First-principles data

Formula, Space group, Method, Remark, Largest local moment [Bohr magnetons], Saturation magnetization [T]
Ba8Sr23RhO32, Pmmm, PBE0, the magnetic order is undecided, 0.74, 0.01